Calculated properties

When the reaction CHCCHCCCHCO* → CHCCHCCCH* + CO* on Ru(10-11) is calculated with r2SCAN+rVV10//rev-vdW-DF2 (remark: the same calculation in rev-vdW-DF2 missed its lab check), the ETS − EIS, with the adsorbed reactant as initial state is 1.20 eV.